According to r2SCAN, an O atom (bonded to 4 Zn; 3.32 Å from the defect) at interstitial H (charge -1; as a hydroxyl; nearest metals Zn at 2.5 Å, Zn at 2.5 Å, Zn at 2.5 Å, Zn at 2.6 Å and Zn at 3.1 Å) in amorphous indium gallium zinc oxide with an atomic ratio of In:Ga:Zn = 1:1:4 (remark: not checked against measurements; a learned potential made the glass; metals trap two of the electrons, and in HSE06 such forms are almost never as stable as charge +1; without the cell's charged background, about 0.2 eV higher per unit of positive charge; with the core hole its sign may differ) has an initial-state contribution to the O 1s binding energy shift from the average over O atoms in the defect-free film of 0.12 eV and a change in the atom's initial-state O 1s binding energy on introducing the defect of 0.12 eV.

At the PBEsol level, the rutile phase of TiO2 ((101)-oriented film under +1% biaxial strain, space group P1) (remark: not checked against measurements; its symmetry isn't settled) shows an elastic strain energy relative to the stress-free state of 6.5 meV per formula unit and an in-plane stress (σxx + σyy)/2 (tensile positive) of 3.2 GPa.

At the RPBE + transition-state theory with r²SCAN vibrations level, the Al adatom on the Al/Rh-terminated (110) surface of CsCl-type RhAl (ideal bulk termination) (remark: the same calculation in r2SCAN missed its lab check on pure metals' adatoms) shows a log₁₀(D∥ / cm² s⁻¹) of the defect at 300 °C, parallel to [001] of -6.9, a log10 surface mass diffusivity δD [cm³/s], stoichiometric crystal, [001] direction, 100 °C of -29.2, a log10 surface mass diffusivity δD [cm³/s], stoichiometric crystal, [001] direction, 300 °C of -22.4 and a log10 surface mass diffusivity δD [cm³/s], stoichiometric crystal, [001] direction, 400 °C of -20.5.

According to LAK on r²SCAN geometries, an In atom (neighbours O at 2.06, 2.09, 2.18, 2.20 and 2.23 Å; nearest metal Zn at 2.95 Å; 6.76 Å from the defect) at an O vacancy holding one H (charge 0; as H on metal; the missing O was bonded to 1 In, 1 Ga and 1 Zn; nearest metals In at 1.7 Å, Zn at 2.2 Å, Zn at 3.2 Å, In at 3.4 Å and Ga at 3.4 Å) in amorphous InGaZnO4 of low density (4.75 g/cm³) (remark: not checked against measurements; a learned potential made the glass; the isotropic part lacks core polarization; this form is never the stable one in HSE06) has an isotropic hyperfine constant A_iso of ¹¹⁵In of 26.7 MHz, a principal value of A(¹¹⁵In) with the smallest magnitude of 26.5 MHz, a ¹¹⁵In hyperfine coupling tensor principal component (intermediate in magnitude) of 26.5 MHz and a largest-magnitude eigenvalue of the In-115 hyperfine matrix of 27.0 MHz.

According to r2SCAN, interstitial Ru in a-SiCN:H with 21 at.% H (q = +1, ensemble mean over amorphous models, lowest-energy site in each) (remark: the glass is a bond-switching model; the guest binds to a flaw of the glass in some cells) has a Bader charge on the Ru atom of 0.31 e and a total magnetic moment of 1 μ_B.

According to CCSD(T)//ωB97X-D3(BJ), the gas-phase ion-pair formation e⁻ + InBr3(CO) → InBr3⁻ + CO⁺ + e⁻ (remark: not checked against measurements) has a thermochemical threshold at 0 K of 11.87 eV.

At the r²SCAN-D4//ωB97X-D3(BJ) level, the gas-phase ion-pair formation e⁻ + GeH(NH2)3 → Ge(NH2)3⁺ + H⁻ + e⁻ (remark: not checked against measurements) shows a thermochemical threshold at 0 K of 8.76 eV.

According to r²SCAN ΔSCF on r²SCAN+rVV10 geometries, a Cl atom (in Cl3Hf; bonded to Hf; Cl-Hf 2.29 Å) of the adsorbed product of the step HfCl4 → HfCl3* + Cl* on bare Ge(100), with buckled dimers (p(2×2)) (coverage 0.78 per nm²) (remark: not checked against measurements; the product may have lower forms) has an initial-state Cl 2p3/2 chemical shift referenced to Hf-bonded Cl in the free HfCl4 molecule of -0.30 eV.

According to rev-vdW-DF2, a cluster of 3 Pt atoms on a 4H-SiC(0001) surface whose top-layer Si atoms are each terminated by a single H (energetically lowest form found, including reactive binding to the surface) (remark: the same calculation in r2SCAN+rVV10 missed its lab check; it reacts with the surface, and a lower structure may well be missing) has a cluster binding energy per atom vs. separated adatoms on the surface (positive = bound) of 0.77 eV and a ΔE per atom relative to bulk metal of 0.93 eV.

According to B2GP-PLYP-D3(BJ)//ωB97X-D3(BJ), gaseous IrCp(cod) (name: (1,5-cyclooctadiene)(cyclopentadienyl)iridium) (remark: not checked against measurements; the ion is at best metastable) has an AEA of -0.68 eV and a vertical photodetachment energy of the anion of 0.31 eV.

At the HSE06 level, a vacant O site adjacent to the H interstitial in orthorhombic Si2N2O (disilicon dinitride oxide) (space group Cmc21) (charge -2, spin 1/2, about C1 symmetry, nucleus: Si with 1 O at 1.64 Å and 3 N at 1.70 to 1.74 Å, 4.66 Å from the atom with the most spin) (remark: the isotropic part lacks core polarization) shows a ²⁹Si principal hyperfine coupling constant (smallest in magnitude) of -24.5 MHz, an intermediate-magnitude principal value of the ²⁹Si hyperfine tensor of -24.8 MHz and a largest-magnitude principal component of A(²⁹Si) of -30.0 MHz.

According to transition-state theory on optB88-vdW//r²SCAN+rVV10, (cyclopentadienyl)tris(dimethylamido)hafnium adsorbed on a full inhibitor layer of benzaldehyde (bound by benzaldehyde → C7H5O* + ½ H2; 2.5 per nm²), less one molecule per cell, on bare ruthenium(0001) (1.57 nm² surface unit cell, gas-phase pressure of 10 Pa) (remark: not checked against measurements; with estimated vibrations) has a log₁₀ of the equilibrium fractional surface coverage of the undissociated molecule at 250 °C, reactions excluded of -3.8.

At the scalar-relativistic MP2 level, an isolated neutral Mo–Rh atom pair (lowest-lying state found, measured from the free-atom dissociation limit) (remark: not checked against measurements; less sure, as one determinant describes the pair poorly; far from CCSD(T), as second order isn't enough) shows an E_int at R = 1.8 Å of -2.580 eV.

According to binary-encounter-Bethe (BEB) theory on Hartree-Fock orbitals with an ωB97M-V threshold, gaseous NbO(OMe)2 (name: dimethoxooxoniobium) (remark: not checked against measurements; Hartree-Fock's electronic state may differ from DFT's) has a total electron impact ionisation cross-section at 50 eV of 12.4 Å², a total electron impact ionisation cross-section at 70 eV of 13.6 Å², a total electron impact ionisation cross-section at 100 eV of 13.8 Å², a total electron impact ionisation cross-section at 200 eV of 11.5 Å², a total electron impact ionisation cross-section at 500 eV of 7.06 Å² and a total electron impact ionisation cross-section at 1000 eV of 4.36 Å².

At the RPBE//rev-vdW-DF2 level, the reaction MoCl4(gas) + 2/3 (CH3)2NNH2(gas) ⟶ Mo(solid) + 4/3 HCN(gas) + 4 HCl(gas) (remark: this method missed its lab check, putting depositions too far uphill) shows a reaction energy without zero-point or thermal corrections of 2.35 eV, a Gibbs free energy of reaction at 200 °C and 1 bar partial pressure of each gas of -0.49 eV, a Gibbs free energy of reaction at 300 °C and 1 bar partial pressure of each gas of -0.98 eV and a Gibbs free energy of reaction at 400 °C and 1 bar partial pressure of each gas of -1.47 eV.

According to PBE0-D3(BJ), the gas-phase reaction GeMe3(iPr) → GeHMe3 + propene (remark: not checked against measurements) has a ΔH‡ (298 K), one step of 383.2 kJ mol⁻¹ and a Δ‡S (one step, 298 K, 1 bar) of 2 J/(mol K).

At the RPBE//r²SCAN+rVV10 level, the reaction SiH3(NSi2H6) → SiH2(NSi2H6)* + H* on bare copper(111) (0.88 nm² periodic slab model) (remark: not checked against measurements) shows a ΔE, separated reactants → adsorbed products, annealed surface of 0.62 eV.

At the transition-state theory on ωB97M-V//r²SCAN+rVV10 level, H2 adsorbed on O-MoOF3*-bearing amorphous SiO2 surface with 4.1 OH per nm², made by O-H* + MoOF4 → O-MoOF3* + HF (1.45 nm² surface unit cell, gas-phase pressure of 10 Pa) (remark: not checked against measurements; one patch of a glass that a learned potential made; the slab has a lower form) shows a log₁₀ of the equilibrium fractional surface coverage of the undissociated molecule at 250 °C, reactions excluded of -6.8.

At the PBEsol level, a rutile-based superlattice of TiO2 and HfO2 layered parallel to the (101) plane (fully relaxed P21/c cell, 2/1 cation-plane repeat, ideal rutile coordinate system) (remark: not checked against measurements; the rutile cell can't hold a distortion that may lower it) shows a lattice constant a of 4.666 Å, a cell parameter along the b axis of 4.679 Å, a length of lattice vector c of 3.036 Å, a V per formula unit of 33.14 Å³ and a largest departure of a unit-cell angle from 90° of 0.3 degrees.

At the ωB97M-V/C-PCM//B3LYP-D4 level, the aqueous cleavage of the Hf-O bond of Hf(OH)3-OTi(OH)3 (a cluster model of doped or mixed HfO2) by HF2⁻ (3 additional explicit H₂O, etchant at 1 mol L⁻¹, path starting with binding of the new group at the metal center) (remark: this method missed its lab check; includes the metal's uptake of water; the metal may hold too few waters; forms with a further bridge, which can be much lower, were left out) shows a Gibbs free energy change at 25 °C on going from the separated reactants to transition state 4 (breaking of the Hf-O bond) of -81.3 kJ mol⁻¹ and a ΔG of the product complex vs. separated reactants (25 °C) of -125.4 kJ mol⁻¹.

According to binary-encounter-Bethe (BEB) theory on Hartree-Fock orbitals with an ωB97M-V threshold, gaseous MoO2Cl(NH2) (name: amidochlorodioxomolybdenum) (remark: not checked against measurements; Hartree-Fock's electronic state may differ from DFT's) has an electron-impact ionisation rate coefficient for Maxwellian electrons at kT = 2 eV of 1.1e-16 m³/s, an electron-impact ionisation rate coefficient for Maxwellian electrons at kT = 3 eV of 1.2e-15 m³/s, an electron-impact ionisation rate coefficient for Maxwellian electrons at kT = 5 eV of 1e-14 m³/s and an electron-impact ionisation rate coefficient for Maxwellian electrons at kT = 10 eV of 6.4e-14 m³/s.

At the ωB97X-D3(BJ) level, gaseous Ir(CO)(PF3)⁻ (singlet, anion of: carbonyl(trifluorophosphine)iridium) shows a Hirshfeld charge on Ir of -0.34 e, a q_Hirshfeld(CO) of -0.31 e and a sum of Hirshfeld atomic charges over the PF₃ ligand of -0.35 e.

At the r²SCAN+rVV10//rev-vdW-DF2 level, the CH2CNHC/Ni(111) adsorption system (remark: the same calculation in rev-vdW-DF2 missed its lab check) shows a formation energy referenced to gas-phase CH4, NH3 and H2 of 4.80 eV.

According to CCSD(T)//ωB97X-D3(BJ), the gas-phase reaction of TiF4 with HN(CH3)2 to form Ti(N(CH3)2)F3 by proton transfer and HF elimination (remark: the same calculation in ωB97M-V missed its lab check on transition metals' reaction enthalpies) has a heat of reaction ΔH at 298 K of 55.3 kJ mol⁻¹.

At the HSE06 level, substitutional Au in Si (silicon) (global-minimum configuration found for each charge state) (remark: the spin is unsure) shows a lowest eigenvalue of the elastic dipole tensor in charge state 0 (positive for lattice expansion) of -5.4 eV, a second-largest principal component of the elastic dipole tensor for charge state 0 (positive if the defect expands the lattice) of 0.8 eV and a largest eigenvalue of the defect force-dipole tensor at charge 0 (positive when the defect expands the lattice) of 9.2 eV.

At the ωB97X-D3(BJ) level, gaseous SiCl2(CH2CH2CH3)(OSiH2OSiH2OH) shows a magnitude of the dipole moment of 1.01 D.

According to rev-vdW-DF2//r²SCAN+rVV10, (benzene)(1,3-cyclohexadiene)ruthenium adsorbed on β-Si3N4(0001) with 6.0 NH2 and 6.0 NH per nm² (0.67 intact molecules per nm²) (remark: not checked against measurements) has an energy of adsorption, negative when adsorption is favorable of -0.56 eV.

According to r2SCAN, cubic TiN (titanium nitride) (space group Fm-3m) (uniaxial strain εzz, z ⊥ (100), εxx = εyy = εxy = 0) (remark: past the first instability in r2SCAN) has a lowest phonon frequency at 9% tensile strain (small-supercell wavevectors, translational modes excluded, negative if imaginary) of -1.81 THz and a lowest phonon frequency at 12% tensile strain (small-supercell wavevectors, translational modes excluded, negative if imaginary) of -4.25 THz.

According to rev-vdW-DF2 with spin-orbit coupling, a 4-layer stack of BN in Ab Bc Ca Ab stacking (registry given bottom first, anions in caps, symmetric dual-gate FET doping, electronic T = 300 K, frozen ions) (remark: not checked against measurements) has a fractional carrier population of layer 1 from the bottom at a p-type doping of 3×10¹³ cm⁻² of 0.59, a fractional carrier population of layer 2 from the bottom at a p-type doping of 3×10¹³ cm⁻² of 0.13, a fractional carrier population of layer 3 from the bottom at a p-type doping of 3×10¹³ cm⁻² of 0.08, a fractional carrier population of layer 4 from the bottom at a p-type doping of 3×10¹³ cm⁻² of 0.20, a fractional carrier population of layer 1 from the bottom at a p-type doping of 1×10¹³ cm⁻² of 0.80 and a fractional carrier population of layer 2 from the bottom at a p-type doping of 1×10¹³ cm⁻² of 0.15.

According to r2SCAN, the Rh (fcc)/MoSi2 (C11b) interface in the (111)/(110) orientation (lowest layer listed first, 3 and 1 surface cells matched, strain within 1.6%, close-packed rows parallel) (remark: this method missed its lab check; an idealized interface; it has moments that may be an artifact) has a work of adhesion of MoSi2 on Rh of 4.64 J m-2.

At the RPBE level, regular Hf-O bond near the a-HfO2/a-In2O3 interface (2.0 Å into the amorphous HfO2 from interface 1, total charge 0, reaction: among the atoms of Hf-O + HF, a step that breaks In-O, In-O, In-O, In-O, In-O, Hf-O, Hf-O, Hf-F, Hf-O, Hf-O and Hf-F and forms In-O, In-O, In-O, In-O, Hf-O, Hf-O, Hf-F, Hf-F, Hf-O and Hf-O) (remark: one path at one site in one model; a more direct path may be much lower; may include a change elsewhere in the stack; not checked against measurements) shows a forward activation energy of 1.43 eV and an energy of the transition state relative to the final state of 1.02 eV.

According to ωB97M-V//PBE0-D3(BJ), the gas-phase reaction GeH3(OSiMe3) → GeH2 + SiMe3(OH) (remark: not checked against measurements) has a heat of reaction at 298 K (ΔH, negative if exothermic) of 174.3 kJ mol⁻¹, a free energy change ΔG for the reaction at 298 K, 1 bar of 130 kJ mol⁻¹, a free energy change ΔG for the reaction at 500 K, 1 bar of 97 kJ mol⁻¹ and a free energy change ΔG for the reaction at 700 K, 1 bar of 65 kJ mol⁻¹.